Q: What does ωB97M-V//ωB97X-D3(BJ) give for gaseous Pt(MeCp)Me(NH2) (name: amido(methyl)(methylcyclopentadienyl)platinum) (remark: not checked against measurements)?
A: The EA_adiab is 1.41 eV.

Q: What does ωB97M-V//ωB97X-D3(BJ) give for gaseous Zr(NMe2)2(SMe) (name: bis(dimethylamido)(methanethiolato)zirconium) (remark: not checked against measurements; a ground state's spin is unsure)?
A: The EA_adiab is 0.25 eV.